Computed values

Crystal & Space group & System & Method & Remark & Result \\
\hline
α-quartz SiO$_{2}$ & P3$_{2}$21, No. 154 & Si-site Au, energetically preferred configuration in each charge state & HSEsol & the supercell may bias an open shell's anisotropy; not checked against measurements & dE_f/dε_∥ ((001) biaxial strain, tension positive, charge state +1, E$_{F}$ = E$_{VBM}$) -26 meV/%; strain derivative of the defect formation energy for uniaxial stress along [100] (tensile strain positive), charge state +1, E$_{F}$ at the VBM, minimum over defect orientations -29 meV/%; upper limit over orientations of the formation energy vs. tensile strain slope, uniaxial stress along [100], charge +1, Fermi energy at the valence band edge 18 meV/% \\
θ-Al2O3 & C2/m & Ga on Al's site next to a vacancy of O, in its lowest form at each charge & r²SCAN & the supercell may bias an open shell's anisotropy; not checked against measurements & dE_f/dε_∥ ((001) biaxial strain, tension positive, charge state -1, E$_{F}$ = E$_{VBM}$) -1 meV/%; rate of change of formation energy with axial tensile strain, stress applied along [100] only, charge -1, electron chemical potential at the valence band maximum -28 meV/% \\